Calculated properties

compound, symmetry, case, theory, strain-induced change in total energy [meV atom⁻¹], mean in-plane normal stress in the tension-positive convention [GPa]
AuAg9In2, P4/mmm, +1.2% biaxial strain in the (100) plane, MACE-MPA-0 (machine-learned potential), 0.890, 0.607
lead cadmium fluoride (PbCd2F6), I4/mmm, +3% biaxial strain in the (001) plane, DFT-PBEsol, 12.40, 4.384